Simulation summary

Cd2SnSiN4 (Pc) / DFT (PBE) / minimum first-shell coordination distance d_min of Cd: 2.241 Å / first-shell Cd bond distance (max.): 2.395 Å